Calculated properties

- H-decorated B_Si near the (001) Si–Si$_{3}$N$_{4}$ interface, at a depth of 0.7 Å in the Si from interface 1: HSE06 hybrid DFT (remark: one site in one model; shallow levels aren't counted; includes a wider rearrangement of the stack) stable charge across the gap of Si 0.00 e
- Si dangling bond (backed by two Si and one O) with added H near the interface of Al-doped HfO2/SiO2 on Si(001), d = 0.5 Å into Si, interface 4: lower Si(001)/SiO$_{2}$: r2SCAN meta-GGA (remark: one site in one model; shallow levels aren't counted; a lower structure may be missing) stable charge across the gap of Si 0.00 e
- SiO$_{2}$ layer on Si(001) (model no. 3), Si dangling bond (backed by three Si, a centre of the Pb family) with Al in place of the Si near the interface, at a depth of 0.9 Å in the Si from interface 1: r2SCAN meta-GGA (remark: one site in one model; shallow levels aren't counted) stable charge across the gap of Si 0.00 e
- H-decorated N_Si near the (001) Si–HfO$_{2}$ interface, d = 8.2 Å into Si, interface 2: lower Si(001)/HfO$_{2}$: HISS (remark: one site in one model; shallow levels aren't counted; the passivant doesn't stay bonded at the defect) stable charge across the gap of Si 0.00 e
- V_O + 2H defect close to the Si$_{4}$O$_{5}$N$_{2}$/Si(001) interface, 1.5 Å from interface 1 on the amorphous Si$_{4}$O$_{5}$N$_{2}$ side: r2SCAN meta-GGA (remark: one site in one model; shallow levels aren't counted) stable charge across the gap of Si 0.00 e